{"formula": "Ba₄Cu₂P₃Cl₃", "sg": "C2/m, #12", "xc": "SevenNet-l3i5 (machine-learned potential)", "remark": "doubtful: it relaxed to a cell whose proportions differ from the given one's by over 8%", "lowest optical phonon frequency at Γ (imaginary shown as negative) [cm⁻¹]": -60.21}
{"formula": "nickel(II) stannate (NiSnO₃)", "sg": "R3c, #161", "xc": "r2SCAN meta-GGA", "maximum spin magnetic moment on a single atom [μB]": 1.623}